Relaxed structures from a DFT study of these cases:
- a 2-atom Mg cluster on bare MgO(100)
- a single Mg adatom on bare MgO(100)
- a 3-atom Mg cluster on bare MgO(100)
- a 4-atom Mg cluster on bare MgO(100)
- a 5-atom Mg cluster on bare MgO(100)
- a 6-atom Mg cluster on bare MgO(100)

They can include metastable forms and reference structures, such as a clean host or a free molecule. Learned potentials proposed many of the starting structures, and made any amorphous part.

A slab (Mg52O48), relaxed in r2SCAN+rVV10 with the first 32 atoms held:
100
Lattice="11.8655 0 0 0 11.8655 0 0 0 22.7" pbc="T T F"
O 1.465 1.476 2
O 4.431 1.476 2
O 7.398 1.476 2
O 10.364 1.476 2
Mg 2.948 2.96 2.04
Mg 5.915 2.96 2.04
Mg 8.881 2.96 2.04
Mg 11.847 2.96 2.04
O 1.465 4.443 2
O 4.431 4.443 2
O 7.398 4.443 2
O 10.364 4.443 2
Mg 2.948 5.926 2.04
Mg 5.915 5.926 2.04
Mg 8.881 5.926 2.04
Mg 11.847 5.926 2.04
O 1.465 7.409 2
O 4.431 7.409 2
O 7.398 7.409 2
O 10.364 7.409 2
Mg 2.948 8.892 2.04
Mg 5.915 8.892 2.04
Mg 8.881 8.892 2.04
Mg 11.847 8.892 2.04
O 1.465 10.376 2
O 4.431 10.376 2
O 7.398 10.376 2
O 10.364 10.376 2
Mg 2.948 11.859 2.04
Mg 5.915 11.859 2.04
Mg 8.881 11.859 2.04
Mg 11.847 11.859 2.04
O 8.889 0 4.129
O 11.841 0.001 4.127
Mg 1.473 1.473 4.122
Mg 4.433 1.474 4.117
Mg 7.392 1.476 4.125
Mg 10.361 1.475 4.127
O 2.946 2.96 4.114
O 5.914 2.96 4.112
Mg 1.473 4.446 4.121
Mg 4.433 4.444 4.117
Mg 7.391 4.444 4.124
Mg 10.361 4.443 4.129
O 2.948 5.929 4.113
O 5.913 5.931 4.112
O 8.889 5.919 4.129
O 11.841 5.918 4.126
Mg 1.474 7.415 4.114
Mg 4.432 7.41 4.117
Mg 7.39 7.414 4.116
Mg 10.362 7.413 4.119
O 2.951 8.892 4.113
O 5.912 8.892 4.113
O 8.878 8.892 4.113
O 11.85 8.892 4.113
Mg 1.473 10.37 4.114
Mg 4.432 10.375 4.117
Mg 7.389 10.371 4.116
Mg 10.363 10.371 4.12
O 2.948 11.856 4.113
O 5.912 11.854 4.112
O 8.904 2.96 4.166
O 11.827 2.959 4.161
O 1.482 1.464 6.215
O 4.429 1.476 6.229
O 7.375 1.46 6.199
Mg 0.07 2.959 6.246
Mg 2.966 2.959 6.207
Mg 5.898 2.958 6.208
O 4.429 4.443 6.229
O 1.481 4.455 6.215
O 7.376 4.46 6.2
Mg 2.96 5.929 6.204
Mg 5.904 5.928 6.205
Mg 0.027 5.979 6.191
Mg 8.833 5.974 6.206
O 1.475 7.42 6.224
O 4.431 7.41 6.232
O 7.388 7.421 6.224
O 10.365 7.416 6.223
Mg 2.954 8.893 6.201
Mg 5.91 8.893 6.202
Mg 8.878 8.893 6.206
Mg 11.848 8.893 6.205
O 1.475 10.365 6.225
O 4.431 10.375 6.232
O 7.388 10.364 6.224
O 10.365 10.367 6.222
Mg 0.026 11.808 6.192
Mg 8.834 11.812 6.204
Mg 2.96 11.856 6.204
Mg 5.905 11.857 6.205
Mg 8.778 2.961 6.294
O 10.377 1.428 6.399
O 10.377 4.489 6.398
Mg 10.371 1.477 8.484
Mg 10.39 4.446 8.484
Mg 8.254 2.982 9.975
Mg 10.902 2.952 11.131

A slab (Mg52O48), relaxed in r2SCAN+rVV10 with the first 32 atoms held:
100
Lattice="11.8655 0 0 0 11.8655 0 0 0 22.7" pbc="T T F"
O 1.465 1.476 2
O 4.431 1.476 2
O 7.398 1.476 2
O 10.364 1.476 2
Mg 2.948 2.96 2.04
Mg 5.915 2.96 2.04
Mg 8.881 2.96 2.04
Mg 11.847 2.96 2.04
O 1.465 4.443 2
O 4.431 4.443 2
O 7.398 4.443 2
O 10.364 4.443 2
Mg 2.948 5.926 2.04
Mg 5.915 5.926 2.04
Mg 8.881 5.926 2.04
Mg 11.847 5.926 2.04
O 1.465 7.409 2
O 4.431 7.409 2
O 7.398 7.409 2
O 10.364 7.409 2
Mg 2.948 8.892 2.04
Mg 5.915 8.892 2.04
Mg 8.881 8.892 2.04
Mg 11.847 8.892 2.04
O 1.465 10.376 2
O 4.431 10.376 2
O 7.398 10.376 2
O 10.364 10.376 2
Mg 2.948 11.859 2.04
Mg 5.915 11.859 2.04
Mg 8.881 11.859 2.04
Mg 11.847 11.859 2.04
Mg 1.464 1.481 4.119
Mg 4.439 1.482 4.114
Mg 7.399 1.477 4.118
Mg 10.356 1.481 4.116
O 2.951 2.96 4.114
O 5.917 2.96 4.113
O 8.878 2.96 4.113
O 11.845 2.96 4.114
Mg 1.464 4.439 4.119
Mg 4.439 4.437 4.114
Mg 7.399 4.442 4.118
Mg 10.356 4.438 4.116
O 2.941 5.934 4.126
O 5.915 5.923 4.113
O 8.88 5.922 4.112
O 11.855 5.933 4.128
Mg 1.463 7.408 4.127
Mg 4.439 7.407 4.122
Mg 7.399 7.407 4.118
Mg 10.358 7.408 4.125
O 5.913 8.892 4.114
O 8.881 8.892 4.114
Mg 1.463 10.376 4.127
Mg 4.439 10.378 4.122
Mg 7.399 10.377 4.118
Mg 10.358 10.377 4.125
O 2.941 11.851 4.126
O 5.915 11.862 4.113
O 8.879 11.862 4.112
O 11.855 11.851 4.128
O 0.004 8.892 4.165
O 2.927 8.892 4.161
Mg 2.992 0.044 6.194
Mg 11.801 0.041 6.202
O 1.466 1.484 6.222
O 4.441 1.487 6.224
O 7.397 1.477 6.232
O 10.354 1.488 6.225
Mg 2.949 2.959 6.206
Mg 5.92 2.959 6.203
Mg 8.876 2.959 6.204
Mg 11.846 2.96 6.206
O 1.466 4.436 6.222
O 4.441 4.432 6.224
O 7.397 4.442 6.233
O 10.354 4.432 6.225
Mg 2.992 5.875 6.194
Mg 5.926 5.924 6.205
Mg 8.871 5.924 6.206
Mg 11.801 5.878 6.202
O 4.449 7.396 6.212
O 7.397 7.409 6.229
O 10.344 7.393 6.204
Mg 5.931 8.892 6.208
Mg 8.864 8.893 6.209
O 4.449 10.388 6.211
O 7.397 10.376 6.229
O 10.344 10.392 6.204
Mg 5.925 11.861 6.205
Mg 8.871 11.861 6.206
Mg 3.039 8.892 6.252
Mg 11.747 8.892 6.287
O 1.472 7.363 6.394
O 1.472 10.421 6.394
Mg 1.479 7.403 8.478
Mg 1.479 10.382 8.478
Mg 11.358 8.892 10.154
Mg 2.248 8.892 11.03

A slab (Mg52O48, net moment 2 μB), relaxed in PBEsol with the first 32 atoms held:
100
Lattice="11.8655 0 0 0 11.8655 0 0 0 22.7" pbc="T T F"
O 1.465 1.476 2
O 4.431 1.476 2
O 7.398 1.476 2
O 10.364 1.476 2
Mg 2.948 2.96 2.04
Mg 5.915 2.96 2.04
Mg 8.881 2.96 2.04
Mg 11.847 2.96 2.04
O 1.465 4.443 2
O 4.431 4.443 2
O 7.398 4.443 2
O 10.364 4.443 2
Mg 2.948 5.926 2.04
Mg 5.915 5.926 2.04
Mg 8.881 5.926 2.04
Mg 11.847 5.926 2.04
O 1.465 7.409 2
O 4.431 7.409 2
O 7.398 7.409 2
O 10.364 7.409 2
Mg 2.948 8.892 2.04
Mg 5.915 8.892 2.04
Mg 8.881 8.892 2.04
Mg 11.847 8.892 2.04
O 1.465 10.376 2
O 4.431 10.376 2
O 7.398 10.376 2
O 10.364 10.376 2
Mg 2.948 11.859 2.04
Mg 5.915 11.859 2.04
Mg 8.881 11.859 2.04
Mg 11.847 11.859 2.04
O 8.884 -0.001 4.12
Mg 1.465 1.481 4.133
Mg 4.434 1.482 4.131
Mg 7.403 1.482 4.124
Mg 10.359 1.482 4.124
O 2.948 2.96 4.122
O 5.92 2.963 4.119
O 8.881 2.96 4.12
O 11.841 2.956 4.119
Mg 1.462 4.437 4.132
Mg 4.431 4.438 4.134
Mg 7.403 4.438 4.124
Mg 10.359 4.438 4.124
O 5.908 5.933 4.136
O 8.877 5.92 4.12
O 11.849 5.928 4.131
Mg 1.454 7.399 4.147
Mg 4.438 7.402 4.141
Mg 7.403 7.41 4.134
Mg 10.359 7.406 4.132
O 8.881 8.892 4.122
Mg 1.458 10.382 4.141
Mg 4.442 10.386 4.147
Mg 7.403 10.378 4.132
Mg 10.359 10.375 4.134
O 5.913 11.857 4.131
O 11.854 11.852 4.136
O 2.951 5.943 4.161
O 2.948 8.892 4.186
O 5.898 8.889 4.16
O 11.864 8.896 4.161
O 2.945 11.842 4.161
Mg 5.963 0.042 6.228
Mg 11.807 0.033 6.214
O 1.45 1.487 6.244
O 4.447 1.501 6.227
O 7.412 1.491 6.245
Mg 2.948 2.96 6.234
Mg 5.92 2.961 6.225
Mg 8.881 2.96 6.221
Mg 11.842 2.959 6.225
O 1.45 4.418 6.227
O 4.446 4.432 6.244
O 10.35 4.429 6.246
Mg 5.955 5.886 6.214
Mg 8.88 5.921 6.225
Mg 11.799 5.878 6.228
O 7.408 7.394 6.244
O 10.34 7.394 6.228
Mg 2.948 8.892 6.236
Mg 8.881 8.892 6.234
O 7.422 10.391 6.227
O 10.353 10.391 6.244
Mg 8.882 11.864 6.225
Mg 2.959 0.082 6.292
O 10.357 1.484 6.253
O 7.405 4.436 6.253
Mg 2.938 5.838 6.293
O 1.444 7.388 6.331
Mg 6.003 8.903 6.293
Mg 11.759 8.882 6.293
O 4.452 10.396 6.331
O 4.452 7.389 6.392
O 1.444 10.396 6.392
Mg 1.372 7.316 8.543
Mg 4.299 7.542 8.528
Mg 1.598 10.243 8.528
Mg 4.525 10.469 8.543

A slab (Mg52O48, net moment 2 μB), relaxed in rev-vdW-DF2 with the first 32 atoms held:
100
Lattice="11.8655 0 0 0 11.8655 0 0 0 22.7" pbc="T T F"
O 1.465 1.476 2
O 4.431 1.476 2
O 7.398 1.476 2
O 10.364 1.476 2
Mg 2.948 2.96 2.04
Mg 5.915 2.96 2.04
Mg 8.881 2.96 2.04
Mg 11.847 2.96 2.04
O 1.465 4.443 2
O 4.431 4.443 2
O 7.398 4.443 2
O 10.364 4.443 2
Mg 2.948 5.926 2.04
Mg 5.915 5.926 2.04
Mg 8.881 5.926 2.04
Mg 11.847 5.926 2.04
O 1.465 7.409 2
O 4.431 7.409 2
O 7.398 7.409 2
O 10.364 7.409 2
Mg 2.948 8.892 2.04
Mg 5.915 8.892 2.04
Mg 8.881 8.892 2.04
Mg 11.847 8.892 2.04
O 1.465 10.376 2
O 4.431 10.376 2
O 7.398 10.376 2
O 10.364 10.376 2
Mg 2.948 11.859 2.04
Mg 5.915 11.859 2.04
Mg 8.881 11.859 2.04
Mg 11.847 11.859 2.04
Mg 1.466 1.481 4.149
Mg 4.434 1.482 4.147
Mg 7.403 1.482 4.14
Mg 10.359 1.481 4.139
O 2.948 2.96 4.137
O 5.92 2.963 4.136
O 8.881 2.96 4.138
O 11.842 2.956 4.136
Mg 1.463 4.438 4.148
Mg 4.431 4.438 4.149
Mg 7.403 4.438 4.139
Mg 10.359 4.438 4.14
O 8.877 5.92 4.136
O 11.849 5.928 4.147
Mg 7.403 7.41 4.149
Mg 10.359 7.407 4.148
O 8.881 8.892 4.137
Mg 7.403 10.378 4.148
Mg 10.359 10.375 4.149
O 5.913 11.857 4.147
O 8.884 11.864 4.136
O 2.952 5.943 4.179
O 5.908 5.933 4.154
Mg 1.455 7.399 4.164
Mg 4.437 7.403 4.158
O -0.001 8.896 4.179
O 2.948 8.892 4.209
O 5.897 8.889 4.178
Mg 1.459 10.382 4.158
Mg 4.441 10.386 4.164
O 2.945 11.841 4.179
O 11.854 11.852 4.154
Mg 11.809 0.032 6.246
Mg 5.953 5.888 6.246
Mg 5.961 0.04 6.261
Mg 2.959 0.078 6.327
O 1.451 1.484 6.271
O 4.446 1.498 6.253
O 7.411 1.49 6.274
O 10.358 1.483 6.281
Mg 2.948 2.96 6.269
Mg 5.919 2.96 6.261
Mg 8.881 2.96 6.259
Mg 11.843 2.959 6.261
O 1.45 4.421 6.253
O 4.445 4.435 6.271
O 7.404 4.436 6.281
O 10.351 4.43 6.274
Mg 2.937 5.841 6.327
Mg 8.88 5.922 6.262
Mg 11.801 5.879 6.261
O 7.406 7.395 6.271
O 10.342 7.394 6.254
Mg 2.948 8.892 6.272
Mg 5.999 8.903 6.327
Mg 8.881 8.892 6.27
Mg 11.763 8.882 6.328
O 7.42 10.39 6.253
O 10.356 10.389 6.271
Mg 8.882 11.863 6.261
O 1.446 7.39 6.372
O 4.45 7.391 6.439
O 1.447 10.394 6.44
O 4.45 10.394 6.372
Mg 1.355 7.299 8.616
Mg 4.303 7.538 8.602
Mg 1.594 10.247 8.601
Mg 4.542 10.486 8.615

A slab (Mg52O48), relaxed in PBEsol with the first 32 atoms held:
100
Lattice="11.8655 0 0 0 11.8655 0 0 0 22.7" pbc="T T F"
O 1.465 1.476 2
O 4.431 1.476 2
O 7.398 1.476 2
O 10.364 1.476 2
Mg 2.948 2.96 2.04
Mg 5.915 2.96 2.04
Mg 8.881 2.96 2.04
Mg 11.847 2.96 2.04
O 1.465 4.443 2
O 4.431 4.443 2
O 7.398 4.443 2
O 10.364 4.443 2
Mg 2.948 5.926 2.04
Mg 5.915 5.926 2.04
Mg 8.881 5.926 2.04
Mg 11.847 5.926 2.04
O 1.465 7.409 2
O 4.431 7.409 2
O 7.398 7.409 2
O 10.364 7.409 2
Mg 2.948 8.892 2.04
Mg 5.915 8.892 2.04
Mg 8.881 8.892 2.04
Mg 11.847 8.892 2.04
O 1.465 10.376 2
O 4.431 10.376 2
O 7.398 10.376 2
O 10.364 10.376 2
Mg 2.948 11.859 2.04
Mg 5.915 11.859 2.04
Mg 8.881 11.859 2.04
Mg 11.847 11.859 2.04
O 8.888 0 4.144
O 11.842 0 4.141
Mg 1.472 1.474 4.136
Mg 4.433 1.475 4.131
Mg 7.393 1.476 4.139
Mg 10.361 1.476 4.14
O 2.946 2.96 4.127
O 5.914 2.96 4.126
Mg 1.472 4.445 4.136
Mg 4.433 4.444 4.131
Mg 7.393 4.443 4.139
Mg 10.361 4.443 4.142
O 2.949 5.929 4.127
O 5.913 5.93 4.126
O 8.888 5.919 4.143
O 11.842 5.919 4.14
Mg 1.472 7.414 4.128
Mg 4.432 7.41 4.131
Mg 7.391 7.413 4.13
Mg 10.363 7.413 4.134
O 2.951 8.892 4.127
O 5.912 8.892 4.127
O 8.879 8.892 4.127
O 11.85 8.892 4.127
Mg 1.472 10.37 4.128
Mg 4.432 10.375 4.13
Mg 7.391 10.372 4.13
Mg 10.363 10.372 4.134
O 2.948 11.856 4.128
O 5.913 11.855 4.126
O 8.901 2.959 4.179
O 11.829 2.959 4.173
O 1.483 1.464 6.248
O 7.375 1.461 6.234
Mg 2.965 2.959 6.231
Mg 5.898 2.959 6.234
O 1.484 4.455 6.248
O 7.374 4.459 6.234
Mg 2.959 5.928 6.228
Mg 5.905 5.928 6.229
Mg 0.024 5.976 6.221
Mg 8.837 5.971 6.235
Mg 2.954 8.893 6.226
Mg 5.91 8.892 6.227
Mg 8.879 8.893 6.231
Mg 11.848 8.893 6.23
Mg 0.024 11.809 6.221
Mg 8.837 11.813 6.234
Mg 2.959 11.856 6.228
Mg 5.905 11.857 6.229
O 4.43 1.476 6.26
Mg 0.067 2.96 6.275
Mg 8.784 2.96 6.318
O 4.43 4.443 6.26
O 1.476 7.42 6.255
O 4.431 7.41 6.263
O 7.387 7.421 6.256
O 10.364 7.417 6.254
O 1.476 10.364 6.255
O 4.431 10.375 6.263
O 7.387 10.364 6.255
O 10.364 10.367 6.254
O 10.375 1.433 6.423
O 10.375 4.485 6.421
Mg 10.385 1.462 8.525
Mg 10.388 4.458 8.524
Mg 8.195 2.964 9.928
Mg 10.823 2.96 11.173

A slab (Mg52O48), relaxed in rev-vdW-DF2 with the first 32 atoms held:
100
Lattice="11.8655 0 0 0 11.8655 0 0 0 22.7" pbc="T T F"
O 1.465 1.476 2
O 4.431 1.476 2
O 7.398 1.476 2
O 10.364 1.476 2
Mg 2.948 2.96 2.04
Mg 5.915 2.96 2.04
Mg 8.881 2.96 2.04
Mg 11.847 2.96 2.04
O 1.465 4.443 2
O 4.431 4.443 2
O 7.398 4.443 2
O 10.364 4.443 2
Mg 2.948 5.926 2.04
Mg 5.915 5.926 2.04
Mg 8.881 5.926 2.04
Mg 11.847 5.926 2.04
O 1.465 7.409 2
O 4.431 7.409 2
O 7.398 7.409 2
O 10.364 7.409 2
Mg 2.948 8.892 2.04
Mg 5.915 8.892 2.04
Mg 8.881 8.892 2.04
Mg 11.847 8.892 2.04
O 1.465 10.376 2
O 4.431 10.376 2
O 7.398 10.376 2
O 10.364 10.376 2
Mg 2.948 11.859 2.04
Mg 5.915 11.859 2.04
Mg 8.881 11.859 2.04
Mg 11.847 11.859 2.04
Mg 4.433 1.475 4.146
O 2.947 2.959 4.145
O 5.914 2.959 4.143
Mg 4.432 4.444 4.147
O 2.949 5.928 4.145
O 5.913 5.929 4.143
Mg 1.471 7.414 4.144
Mg 4.432 7.41 4.147
Mg 7.392 7.413 4.146
Mg 10.363 7.413 4.149
O 2.95 8.892 4.144
O 5.912 8.892 4.145
O 8.878 8.892 4.143
O 11.85 8.892 4.143
Mg 1.472 10.371 4.144
Mg 4.432 10.375 4.146
Mg 7.392 10.372 4.146
Mg 10.363 10.371 4.149
O 2.948 11.857 4.145
O 5.913 11.856 4.144
O 8.888 0 4.161
O 11.841 0.001 4.16
Mg 1.471 1.474 4.152
Mg 7.394 1.476 4.156
Mg 10.361 1.476 4.155
O 8.901 2.959 4.194
O 11.829 2.96 4.191
Mg 1.471 4.445 4.153
Mg 7.393 4.443 4.156
Mg 10.361 4.443 4.156
O 8.888 5.919 4.161
O 11.841 5.918 4.159
O 1.479 1.467 6.276
O 4.43 1.476 6.289
O 7.38 1.464 6.265
Mg 0.06 2.96 6.306
Mg 2.964 2.96 6.267
Mg 5.9 2.959 6.269
Mg 8.793 2.96 6.346
O 4.431 4.443 6.289
O 1.479 4.452 6.276
O 7.38 4.455 6.264
Mg 2.957 5.928 6.266
Mg 5.906 5.927 6.267
Mg 0.02 5.972 6.257
Mg 8.842 5.969 6.268
O 1.474 7.418 6.284
O 4.431 7.409 6.292
O 7.389 7.419 6.284
O 10.364 7.416 6.277
Mg 2.953 8.892 6.263
Mg 5.911 8.892 6.265
Mg 8.881 8.893 6.267
Mg 11.846 8.893 6.266
O 1.474 10.366 6.284
O 4.431 10.375 6.292
O 7.389 10.366 6.284
O 10.364 10.37 6.277
Mg 0.02 11.813 6.257
Mg 8.842 11.816 6.268
Mg 2.957 11.857 6.266
Mg 5.906 11.858 6.266
O 10.372 1.444 6.47
O 10.371 4.475 6.468
Mg 10.388 1.446 8.607
Mg 10.387 4.473 8.606
Mg 8.149 2.959 10.016
Mg 10.811 2.962 11.316

A slab (Mg53O48), relaxed in r2SCAN+rVV10 with the first 32 atoms held:
101
Lattice="11.8655 0 0 0 11.8655 0 0 0 22.7" pbc="T T F"
O 1.465 1.476 2
O 4.431 1.476 2
O 7.398 1.476 2
O 10.364 1.476 2
Mg 2.948 2.96 2.04
Mg 5.915 2.96 2.04
Mg 8.881 2.96 2.04
Mg 11.847 2.96 2.04
O 1.465 4.443 2
O 4.431 4.443 2
O 7.398 4.443 2
O 10.364 4.443 2
Mg 2.948 5.926 2.04
Mg 5.915 5.926 2.04
Mg 8.881 5.926 2.04
Mg 11.847 5.926 2.04
O 1.465 7.409 2
O 4.431 7.409 2
O 7.398 7.409 2
O 10.364 7.409 2
Mg 2.948 8.892 2.04
Mg 5.915 8.892 2.04
Mg 8.881 8.892 2.04
Mg 11.847 8.892 2.04
O 1.465 10.376 2
O 4.431 10.376 2
O 7.398 10.376 2
O 10.364 10.376 2
Mg 2.948 11.859 2.04
Mg 5.915 11.859 2.04
Mg 8.881 11.859 2.04
Mg 11.847 11.859 2.04
O 11.861 0.01 4.131
Mg 1.459 1.482 4.089
Mg 4.444 1.49 4.115
Mg 7.404 1.485 4.118
Mg 10.361 1.476 4.127
O 2.93 2.946 4.131
O 11.861 2.945 4.135
O 5.92 2.964 4.111
O 8.89 2.962 4.112
Mg 1.465 4.446 4.127
Mg 4.44 4.449 4.118
Mg 7.399 4.444 4.121
Mg 10.361 4.446 4.121
O 2.948 5.926 4.111
O 5.917 5.935 4.113
O 8.881 5.926 4.113
O 11.845 5.918 4.113
Mg 1.456 7.403 4.118
Mg 4.431 7.406 4.127
Mg 7.401 7.406 4.12
Mg 10.362 7.408 4.121
O 2.966 8.906 4.131
O 5.9 8.907 4.135
O 8.872 8.89 4.112
O 11.842 8.888 4.111
Mg 1.452 10.362 4.115
Mg 4.437 10.37 4.089
Mg 7.402 10.376 4.127
Mg 10.358 10.367 4.118
O 5.901 11.841 4.131
O 2.948 11.859 4.132
O 8.881 11.859 4.111
Mg 5.966 0.043 6.222
O 4.437 1.483 6.162
O 7.419 1.484 6.205
O 10.37 1.476 6.231
Mg 2.998 3.011 6.222
Mg 5.93 2.975 6.239
Mg 8.877 2.963 6.207
Mg 11.818 2.988 6.217
O 1.466 4.436 6.231
O 10.363 4.444 6.233
O 4.439 4.464 6.205
O 7.405 4.45 6.221
Mg 2.949 5.926 6.206
Mg 5.918 5.922 6.207
Mg 8.881 5.926 6.203
Mg 11.844 5.929 6.207
O 1.458 7.388 6.205
O 4.431 7.416 6.231
O 7.399 7.408 6.233
O 10.356 7.402 6.221
Mg 2.898 8.841 6.222
Mg 5.943 8.864 6.217
Mg 8.885 8.888 6.207
Mg 11.832 8.877 6.239
O 1.459 10.37 6.162
O 7.392 10.376 6.231
O 10.342 10.368 6.205
Mg 11.797 11.809 6.222
Mg 2.949 11.859 6.166
Mg 8.881 11.859 6.206
O 1.459 1.483 6.488
O 4.438 10.37 6.487
Mg 1.81 1.13 8.521
Mg 4.086 10.721 8.521
Mg 4.743 1.787 9.415
Mg 1.156 10.066 9.42
Mg 2.95 11.86 11.155

A slab (Mg53O48), relaxed in r2SCAN+rVV10 with the first 32 atoms held:
101
Lattice="11.8655 0 0 0 11.8655 0 0 0 22.7" pbc="T T F"
O 1.465 1.476 2
O 4.431 1.476 2
O 7.398 1.476 2
O 10.364 1.476 2
Mg 2.948 2.96 2.04
Mg 5.915 2.96 2.04
Mg 8.881 2.96 2.04
Mg 11.847 2.96 2.04
O 1.465 4.443 2
O 4.431 4.443 2
O 7.398 4.443 2
O 10.364 4.443 2
Mg 2.948 5.926 2.04
Mg 5.915 5.926 2.04
Mg 8.881 5.926 2.04
Mg 11.847 5.926 2.04
O 1.465 7.409 2
O 4.431 7.409 2
O 7.398 7.409 2
O 10.364 7.409 2
Mg 2.948 8.892 2.04
Mg 5.915 8.892 2.04
Mg 8.881 8.892 2.04
Mg 11.847 8.892 2.04
O 1.465 10.376 2
O 4.431 10.376 2
O 7.398 10.376 2
O 10.364 10.376 2
Mg 2.948 11.859 2.04
Mg 5.915 11.859 2.04
Mg 8.881 11.859 2.04
Mg 11.847 11.859 2.04
Mg 1.459 1.468 4.115
Mg 4.428 1.465 4.115
Mg 7.402 1.469 4.117
Mg 10.363 1.468 4.111
O 2.948 2.972 4.136
O 5.921 2.978 4.143
O 8.867 2.967 4.124
O 11.848 2.961 4.118
Mg 1.454 4.434 4.132
Mg 4.432 4.432 4.137
Mg 7.403 4.44 4.109
Mg 10.364 4.439 4.118
O 8.87 5.917 4.115
O 11.863 5.929 4.139
Mg 1.46 7.417 4.132
Mg 4.434 7.423 4.131
Mg 7.405 7.421 4.114
Mg 10.367 7.419 4.112
O 2.947 8.876 4.14
O 5.912 8.887 4.119
O 8.884 8.898 4.102
O 11.855 8.888 4.12
Mg 1.463 10.379 4.117
Mg 4.434 10.379 4.118
Mg 7.403 10.382 4.11
Mg 10.361 10.382 4.112
O 2.947 11.856 4.104
O 5.918 11.861 4.104
O 8.882 11.861 4.104
O 11.842 11.856 4.104
O 2.949 5.926 4.168
O 5.911 5.913 4.155
O 1.452 1.454 6.195
O 4.429 1.45 6.197
O 7.404 1.468 6.205
O 10.358 1.458 6.208
Mg 2.93 2.872 6.24
Mg 5.908 2.871 6.226
Mg 8.916 2.922 6.217
Mg 11.806 2.913 6.216
O 10.343 4.437 6.184
Mg 2.943 5.919 6.227
Mg 5.955 5.977 6.234
Mg 8.922 5.97 6.188
O 7.424 7.422 6.183
O 10.358 7.431 6.193
Mg 5.963 8.944 6.219
Mg 8.884 8.906 6.201
Mg 11.809 8.936 6.207
O 1.454 10.387 6.205
O 4.443 10.392 6.198
O 7.411 10.389 6.21
O 10.356 10.385 6.217
Mg 5.917 11.85 6.204
Mg 2.944 11.853 6.205
Mg 8.881 11.855 6.2
Mg 11.845 11.856 6.203
O 1.443 4.421 6.31
O 4.438 4.418 6.303
Mg 11.769 5.925 6.256
O 1.454 7.423 6.333
O 4.448 7.428 6.3
Mg 2.954 8.975 6.255
O 7.424 4.457 6.408
Mg 1.353 4.401 8.52
Mg 4.344 4.436 8.5
Mg 7.274 4.441 8.507
Mg 1.495 7.387 8.514
Mg 4.531 7.446 8.513

A slab (Mg53O48), relaxed in r2SCAN+rVV10 with the first 32 atoms held:
101
Lattice="11.8655 0 0 0 11.8655 0 0 0 22.7" pbc="T T F"
O 1.465 1.476 2
O 4.431 1.476 2
O 7.398 1.476 2
O 10.364 1.476 2
Mg 2.948 2.96 2.04
Mg 5.915 2.96 2.04
Mg 8.881 2.96 2.04
Mg 11.847 2.96 2.04
O 1.465 4.443 2
O 4.431 4.443 2
O 7.398 4.443 2
O 10.364 4.443 2
Mg 2.948 5.926 2.04
Mg 5.915 5.926 2.04
Mg 8.881 5.926 2.04
Mg 11.847 5.926 2.04
O 1.465 7.409 2
O 4.431 7.409 2
O 7.398 7.409 2
O 10.364 7.409 2
Mg 2.948 8.892 2.04
Mg 5.915 8.892 2.04
Mg 8.881 8.892 2.04
Mg 11.847 8.892 2.04
O 1.465 10.376 2
O 4.431 10.376 2
O 7.398 10.376 2
O 10.364 10.376 2
Mg 2.948 11.859 2.04
Mg 5.915 11.859 2.04
Mg 8.881 11.859 2.04
Mg 11.847 11.859 2.04
Mg 1.476 1.471 4.114
Mg 4.431 1.477 4.117
Mg 7.387 1.471 4.114
Mg 10.364 1.471 4.117
O 2.948 2.954 4.111
O 5.915 2.954 4.111
O 8.891 2.967 4.125
O 11.837 2.967 4.125
Mg 1.478 4.441 4.121
Mg 4.431 4.445 4.122
Mg 7.384 4.441 4.121
Mg 10.364 4.44 4.116
O 2.944 5.926 4.115
O 5.918 5.926 4.115
Mg 1.478 7.411 4.121
Mg 4.431 7.407 4.122
Mg 7.385 7.41 4.121
Mg 10.364 7.413 4.116
O 2.948 8.898 4.111
O 5.915 8.898 4.111
O 8.891 8.885 4.125
O 11.837 8.885 4.125
Mg 1.475 10.381 4.114
Mg 4.431 10.375 4.117
Mg 7.387 10.38 4.114
Mg 10.364 10.381 4.118
O 2.95 11.859 4.113
O 5.913 11.859 4.113
O 8.88 11.859 4.115
O 11.848 11.859 4.115
O 8.908 5.926 4.16
O 11.82 5.926 4.16
O 1.473 1.465 6.224
O 4.431 1.474 6.229
O 7.39 1.465 6.224
O 10.364 1.472 6.228
Mg 0.029 2.91 6.19
Mg 8.834 2.91 6.19
Mg 2.962 2.96 6.208
Mg 5.901 2.96 6.208
O 1.474 4.423 6.199
O 4.431 4.437 6.216
O 7.388 4.423 6.199
Mg 0.077 5.926 6.246
Mg 2.97 5.926 6.241
Mg 5.892 5.926 6.24
Mg 8.786 5.926 6.246
O 1.475 7.428 6.199
O 4.431 7.415 6.216
O 7.388 7.428 6.199
Mg 0.029 8.942 6.19
Mg 2.962 8.892 6.208
Mg 5.901 8.892 6.208
Mg 8.834 8.941 6.19
O 1.473 10.387 6.224
O 4.431 10.378 6.23
O 7.39 10.387 6.224
O 10.364 10.38 6.228
Mg 2.955 11.859 6.201
Mg 5.908 11.859 6.201
Mg 8.878 11.859 6.203
Mg 11.851 11.859 6.203
O 10.364 4.395 6.417
O 10.364 7.458 6.417
Mg 10.363 4.474 8.488
Mg 10.366 7.378 8.489
Mg 1.135 5.921 9.541
Mg 7.731 5.93 9.542
Mg 10.366 5.926 11.15
